First-principles data

With MS2, we obtain for a neutral carbon vacancy in Al2CTe [R3m, #160] (28-atom supercell) (remark: doubtful: the moment doesn't fit the electron count, so bands are partly filled on this k-mesh) a total magnetization of the cell of 1.831 μ_B and a largest local spin magnetic moment μ_spin of 0.079 μ_B.

Calculations on a neutral Ca vacancy in anhydrite (CaSO4) [Cmcm] (48-atom cell) with r²SCAN+rVV10 yield a total magnetization of the cell of 2 μ_B and a largest local spin magnetic moment μ_spin of 0.130 μ_B.

Calculations on a rhenium-for-tungsten substitution (site 3 of 3) in W3MoSSe7 [P3m1, #156] (1 of 9 replaced) with LDA (remark: doubtful) yield a total magnetization of the cell of 0.005 μ_B and a largest local spin magnetic moment μ_spin of 0.001 μ_B.

With PBEsol, we obtain for a neutral hafnium vacancy (site 2 of 2) in ordered Hf0.75Zr0.25O2 [I-42m, #121] (24-atom supercell) (remark: doubtful: the moment doesn't fit the electron count, so bands are partly filled on this k-mesh) a total magnetization of the cell of 1.633 μ_B and a largest local spin magnetic moment μ_spin of 0.302 μ_B.

Calculations on neutral antisite indium on the arsenic sublattice (site 1 of 4) in ordered InAs0.8Sb0.2 [Cm, #8] (30-atom supercell) with WC yield a total magnetization of the cell of 0.099 μ_B and a largest local spin magnetic moment μ_spin of 0.015 μ_B.

Calculations on a chlorine-for-oxygen substitution (site 3 of 3) in KLaTi2O6 [P4/mmm, #123] (Cl doping level: 8.33%) with PBE (remark: doubtful: the moment doesn't fit the electron count, so bands are partly filled on this k-mesh) yield a total magnetization of the cell of 0.750 μ_B and a largest local spin magnetic moment μ_spin of 0.145 μ_B.

Calculations on a vanadium-for-molybdenum substitution (site 2 of 2) in CaCdMo2O8 [I-4, #82] (1 of 4 replaced) with PBEsol+U yield a total magnetization of the cell of 1 μ_B and a largest local spin magnetic moment μ_spin of 0.173 μ_B.

Calculations on a magnesium-for-gallium substitution in β-GaAlO3 (Mg doping level: 16.7%) with PW91 (remark: doubtful) yield a total magnetization of the cell of 0.000 μ_B and a largest local spin magnetic moment μ_spin of 0.000 μ_B.

Calculations on a bismuth-for-selenium substitution (next to 4 Zn) in Cd2Zn3Se3Te2 [Cm, #8] (1 of 9 replaced) with PBEsol (remark: doubtful) yield a total magnetization of the cell of 0.376 μ_B and a largest local spin magnetic moment μ_spin of 0.081 μ_B.

Calculations on a chlorine-for-sulfur substitution (next to 1 Be and 3 Zn) in Mg2BeZn2S5 [R3m, #160] (1 of 20 replaced) with PBEsol (remark: doubtful) yield a total magnetization of the cell of 0.329 μ_B and a largest local spin magnetic moment μ_spin of 0.016 μ_B.

Calculations on a cadmium-for-indium substitution (site 3 of 3) in ScIn3O6 [R3, #146] (1 of 12 replaced) with LDA yield a total magnetization of the cell of 0.999 μ_B and a largest local spin magnetic moment μ_spin of 0.101 μ_B.

With RPBE, we obtain for a neutral gallium vacancy in gallium phosphide (GaP) (32-atom supercell) (remark: doubtful: the moment doesn't fit the electron count, so bands are partly filled on this k-mesh) a total magnetization of the cell of 1.888 μ_B and a largest local spin magnetic moment μ_spin of 0.135 μ_B.

Calculations on a hafnium-for-niobium substitution in TaNbO5 [Immm, #71] (1 of 4 replaced) with r²SCAN (remark: doubtful: the cell isn't fully relaxed) yield a total magnetization of the cell of 0.079 μ_B and a largest local spin magnetic moment μ_spin of 0.055 μ_B.

With PBE+D3(BJ), we obtain for a neutral nitrogen vacancy in germanium nitride (Ge3N4) [I-43d, #220] (28-atom supercell) a total magnetization of the cell of 0.930 μ_B and a largest local spin magnetic moment μ_spin of 0.198 μ_B.

Calculations on a neutral aluminum vacancy in InAlO3 [P63/mmc, #194] (30-atom supercell) with PBEsol yield a total magnetization of the cell of 3 μ_B and a largest local spin magnetic moment μ_spin of 0.454 μ_B.

With PBE, we obtain for neutral antisite aluminum on the phosphorus sublattice (site 1 of 8) in ordered Ga0.875Al0.125P [P3m1, #156] (48-atom supercell) a total magnetization of the cell of 0.000 μ_B and a largest local spin magnetic moment μ_spin of 0.000 μ_B.